Calculated properties

Compound & Functional & Remark & Activation energy E$_{a}$ (reference: reactants adsorbed separately) [eV] \\
\hline
conversion of surface-bound cyclo[CCCH$_{2}$CH$_{2}$CCHCH$_{2}$CH] to cyclo[CCCH$_{2}$CH$_{2}$CCCH$_{2}$CH] by O adatoms, with OH* as co-product, on Ru(0001) & optB88-vdW//rev-vdW-DF2 & the same calculation in rev-vdW-DF2 missed its lab check & 1.40 \\